Formula & System & Method & Remark & Initial-state ΔBE(Ga 1s) vs. the Ga mean in the defect-free film [eV] & Change in the atom's initial-state Ga 1s binding energy on introducing the defect [eV] \\
\hline
amorphous In-Ga-Zn oxide (In:Ga:Zn = 1:4:1) & Ga atom (bonded to 5 O; 3.52 Å from the defect) at an O vacancy (charge +2; the missing O was bonded to 1 In, 2 Ga and 1 Zn; nearest metals Ga at 1.9 Å, Zn at 2.2 Å, In at 2.3 Å, Ga at 2.4 Å and Ga at 3.5 Å) & r²SCAN & not checked against measurements; a learned potential made the glass; includes a lasting rearrangement of the glass; without the cell's charged background, about 0.2 eV higher per unit of positive charge; with the core hole its sign may differ & -0.28 & 0.00 \\
amorphous indium gallium oxide with an atomic In:Ga ratio of 1:2 & Ga atom (bonded to 4 O; 3.67 Å from the defect) at interstitial H (charge -1; as H on metal; nearest metals Ga at 1.6 Å, In at 2.5 Å, Ga at 2.7 Å, Ga at 2.8 Å and In at 3.5 Å) & r²SCAN & not checked against measurements; a learned potential made the glass; usually not the lowest form at this charge; includes a lasting rearrangement of the glass; without the cell's charged background, about 0.2 eV higher per unit of positive charge; with the core hole its sign may differ & -0.05 & -0.04 \\
Ga$_{2}$O$_{3}$ in the amorphous state & Ga atom (bonded to 4 O; 3.20 Å from the defect) at interstitial H (charge -1; as a hydroxyl; nearest metals Ga at 2.5 Å, Ga at 2.5 Å, Ga at 2.7 Å, Ga at 3.2 Å and Ga at 3.2 Å) & r²SCAN & not checked against measurements; a learned potential made the glass; metals trap two of the electrons; without the cell's charged background, about 0.2 eV higher per unit of positive charge; with the core hole its sign may differ & -0.12 & -0.04 \\
amorphous In-Ga oxide (In:Ga = 1:5) & Ga atom (bonded to 4 O; 3.61 Å from the defect) at an O vacancy holding one H (charge -1; as H on metal; the missing O was bonded to 1 In and 2 Ga; nearest metals Ga at 1.3 Å, Ga at 1.8 Å, In at 2.4 Å, Ga at 3.1 Å and Ga at 3.6 Å) & r²SCAN & not checked against measurements; a learned potential made the glass; the structure isn't a minimum in HSE06; it may ionize in a larger cell; metals trap two of the electrons, and in HSE06 such forms are almost never as stable as charge +1; without the cell's charged background, about 0.2 eV higher per unit of positive charge; with the core hole its sign may differ & -0.37 & -0.08 \\
amorphous In-Ga-Zn-O (In:Ga:Zn = 3:2:1) & Ga atom (bonded to 4 O; to 5 O without the defect; 3.74 Å from the defect) at an O vacancy (charge +2; the missing O was bonded to 3 In and 1 Ga; nearest metals In at 2.3 Å, In at 2.4 Å, Ga at 2.4 Å, In at 2.5 Å and Ga at 3.7 Å) & r²SCAN & not checked against measurements; a learned potential made the glass; without the cell's charged background, about 0.2 eV higher per unit of positive charge; with the core hole its sign may differ & 0.38 & 0.34 \\
amorphous indium gallium oxide with an atomic In:Ga ratio of 2:1 & Ga atom (bonded to 5 O; to 4 O without the defect; 2.42 Å from the defect) at interstitial H (charge -1; as a hydroxyl; nearest metals Ga at 2.4 Å, In at 2.7 Å, In at 2.8 Å, Ga at 2.8 Å and In at 3.0 Å) & r²SCAN & not checked against measurements; a learned potential made the glass; it may ionize in a larger cell; metals trap two of the electrons, and in HSE06 such forms are almost never as stable as charge +1; without the cell's charged background, about 0.2 eV higher per unit of positive charge; with the core hole its sign may differ & 0.00 & -0.42 \\
amorphous gallium zinc oxide with an atomic Ga:Zn ratio of 2:1 & Ga atom (bonded to 4 O; 3.82 Å from the defect) at an O vacancy holding two H (charge +2; as one H on metal and a hydroxyl; the missing O was bonded to 2 Ga and 2 Zn; nearest metals Ga at 1.7 Å, Ga at 2.3 Å, Zn at 2.4 Å, Zn at 2.5 Å and Ga at 3.5 Å) & r²SCAN & not checked against measurements; a learned potential made the glass; without the cell's charged background, about 0.2 eV higher per unit of positive charge; with the core hole its sign may differ & 0.18 & 0.10 \\
amorphous In-Ga-Zn oxide (In:Ga:Zn = 1:3:2) & Ga atom (bonded to 4 O; 2.53 Å from the defect) at interstitial H (charge +1; as a hydroxyl; nearest metals Ga at 2.4 Å, Ga at 2.5 Å, Ga at 2.5 Å, Zn at 2.6 Å and In at 3.1 Å) & r²SCAN & not checked against measurements; a learned potential made the glass; without the cell's charged background, about 0.2 eV higher per unit of positive charge; with the core hole its sign may differ & 0.18 & 0.35 \\
amorphous Ga-Zn oxide (Ga:Zn = 1:1) & Ga atom (bonded to 4 O; 3.54 Å from the defect) at an O vacancy holding one H (charge -1; as H on metal; the missing O was bonded to 2 Ga and 1 Zn; nearest metals Ga at 1.9 Å, Zn at 2.1 Å, Ga at 2.6 Å, Zn at 3.0 Å and Zn at 3.1 Å) & r²SCAN & not checked against measurements; a learned potential made the glass; metals trap two of the electrons; without the cell's charged background, about 0.2 eV higher per unit of positive charge; with the core hole its sign may differ & -0.24 & -0.02 \\
amorphous gallium zinc oxide with an atomic Ga:Zn ratio of 5:1 & Ga atom (bonded to 5 O; 3.58 Å from the defect) at an O vacancy (charge 0; the missing O was bonded to 3 Ga; nearest metals Ga at 1.5 Å, Ga at 1.6 Å, Ga at 2.1 Å, Ga at 3.6 Å and Ga at 3.7 Å) & r²SCAN & not checked against measurements; a learned potential made the glass; with the core hole its sign may differ & 0.08 & 0.05 \\
amorphous gallium zinc oxide with an atomic Ga:Zn ratio of 1:5 & Ga atom (bonded to 4 O; 3.71 Å from the defect) at an O vacancy with one H 2.3 Å away (charge -1; as H on metal; the missing O was bonded to 2 Ga and 1 Zn; the metals nearest to the vacant site are Ga at 1.6 Å, Ga at 1.8 Å, Zn at 2.5 Å, Zn at 2.9 Å and Zn at 3.3 Å) & r²SCAN & not checked against measurements; a learned potential made the glass; metals trap two of the electrons, and in HSE06 such forms are almost never as stable as charge +1; without the cell's charged background, about 0.2 eV higher per unit of positive charge; with the core hole its sign may differ & -0.26 & 0.00 \\
InGaZnO$_{4}$ in the amorphous state & Ga atom (bonded to 4 O; 3.54 Å from the defect) at an O vacancy (charge +2; the missing O was bonded to 1 In, 1 Ga and 2 Zn; nearest metals Zn at 2.2 Å, Zn at 2.4 Å, Ga at 2.5 Å, In at 2.6 Å and Ga at 3.5 Å) & r²SCAN & not checked against measurements; a learned potential made the glass; without the cell's charged background, about 0.2 eV higher per unit of positive charge; with the core hole its sign may differ & -0.06 & 0.06 \\
amorphous In-Ga-Zn-O (In:Ga:Zn = 1:2:1) & Ga atom (bonded to 4 O; 2.84 Å from the defect) at interstitial H (charge -1; as H on metal; nearest metals Ga at 1.6 Å, Ga at 1.8 Å, Ga at 2.8 Å, In at 3.0 Å and Ga at 3.2 Å) & r²SCAN & not checked against measurements; a learned potential made the glass; usually not the lowest form at this charge; without the cell's charged background, about 0.2 eV higher per unit of positive charge; with the core hole its sign may differ & -0.04 & 0.05 \\
amorphous In-Ga-Zn oxide (In:Ga:Zn = 2:3:1) & Ga atom (bonded to 5 O; 3.05 Å from the defect) at an O vacancy (charge +2; the missing O was bonded to 1 In and 2 Ga; nearest metals Ga at 2.3 Å, Ga at 2.4 Å, In at 2.6 Å, Zn at 2.8 Å and Ga at 3.1 Å) & r²SCAN & not checked against measurements; a learned potential made the glass; includes a lasting rearrangement of the glass; without the cell's charged background, about 0.2 eV higher per unit of positive charge; with the core hole its sign may differ & 0.17 & -0.07 \\
amorphous In-Ga-Zn-O (In:Ga:Zn = 1:1:2) & Ga atom (bonded to 4 O; 2.80 Å from the defect) at interstitial H (charge +1; as a hydroxyl; nearest metals Zn at 2.4 Å, Zn at 2.6 Å, Ga at 2.6 Å, In at 2.8 Å and Ga at 2.8 Å) & r²SCAN & not checked against measurements; a learned potential made the glass; without the cell's charged background, about 0.2 eV higher per unit of positive charge; with the core hole its sign may differ & 0.24 & 0.20 \\
amorphous In-Ga-Zn-O (In:Ga:Zn = 3:1:1) & Ga atom (bonded to 4 O; 3.69 Å from the defect) at an O vacancy holding two H (charge +2; as one H on metal and a hydroxyl; the missing O was bonded to 4 In; nearest metals In at 2.1 Å, In at 2.5 Å, In at 2.6 Å, In at 3.1 Å and In at 3.7 Å) & r²SCAN & not checked against measurements; a learned potential made the glass; without the cell's charged background, about 0.2 eV higher per unit of positive charge; with the core hole its sign may differ & 0.43 & 0.06 \\
amorphous In-Ga-Zn-O (In:Ga:Zn = 2:1:3) & Ga atom (bonded to 4 O; 3.62 Å from the defect) at an O vacancy holding one H (charge +1; as H on metal; the missing O was bonded to 1 In, 1 Ga and 2 Zn; nearest metals Zn at 1.8 Å, Zn at 1.9 Å, In at 2.2 Å, Ga at 2.3 Å and Zn at 3.4 Å) & r²SCAN & not checked against measurements; a learned potential made the glass; without the cell's charged background, about 0.2 eV higher per unit of positive charge; with the core hole its sign may differ & -0.39 & 0.07 \\